formula  case  functional  remark  result
elementary step C2H4* → 2CH2* on the Ir(211) surface  -  rev-vdW-DF2  not checked against measurements  reaction energy (each species adsorbed separately) -0.19 eV
bond-breaking step that turns adsorbed CH2OH into adsorbed CHOH plus hydrogen adatom on Al/Ni-terminated NiAl(110)  -  rev-vdW-DF2  not checked against measurements  reaction energy (each species adsorbed separately) 0.31 eV
elementary step Ru(CO)* + * → Ru* + CO* on Ru(0001)  -  RPBE//rev-vdW-DF2  this method puts whole depositions too far uphill  reaction energy (each species adsorbed separately) -0.22 eV
step in which adsorbed MoHCl3 and adsorbed H react to give adsorbed MoCl3 and adsorbed H2 on Mo(110)  -  RPBE//rev-vdW-DF2  this method puts whole depositions too far uphill  reaction energy (each species adsorbed separately) 1.34 eV
amorphous Al2O3 surface bearing 7.2 OH groups per nm²  reaction O-H* + MoO2Cl2 → O-MoO2Cl* + HCl at a full inhibitor layer of pivalic acid (bound by tBuCOOH + OH* → C5H9O2* + H2O; 3.6 per nm²), less one molecule per cell,, A = 1.11 nm² per cell  HSE06-D3(BJ)//r²SCAN+rVV10  not checked against measurements; one patch of a glass that a learned potential made; the slab has a lower form  reaction energy (from the separated reactants to the separated products) -0.33 eV
amorphous SiO2 surface bearing 4.1 OH groups per nm²  reaction Mo(CO)6 → Mo(CO)5* + CO at a full inhibitor layer of butyltrihydroxysilane (bound by Si(nBu)(OH)3 + H* → SiC4H11O2* + H2O; 2.8 per nm²), less one molecule per cell,, A = 1.45 nm² per cell  optB88-vdW//r²SCAN+rVV10  not checked against measurements; one patch of a glass that a learned potential made; the slab has a lower form  reaction energy (from the separated reactants to the adsorbed products) 0.10 eV
bare W(110) slab  reaction MoCl5 → MoCl4* + Cl* at a full inhibitor layer of p-toluidine (bound by toluidine → C7H8N* + ½ H2; 2.0 per nm²), less one molecule per cell,, A = 1.48 nm² per cell  r²SCAN+rVV10  not checked against measurements; other bonds change too  reaction energy (from the separated reactants to the adsorbed products) -7.66 eV
the reaction Mo(HCl)NCl3* → MoNCl3* + HCl* on Mo/N-terminated β-Mo2N(001)  -  r²SCAN+rVV10//rev-vdW-DF2  this method puts whole depositions too far uphill  reaction energy (each species adsorbed separately) -0.44 eV